hybrid DFT (HSE06) gives KAuO2 in Cmcm (+0.75% biaxial strain in the (001) plane) a calculated smallest direct gap of 3.738 eV.

hybrid DFT (HSE06) gives Al3B2P5 in R3m a calculated smallest direct gap of 2.200 eV and a hole mass (harmonic mean over directions) of 0.344 m_e.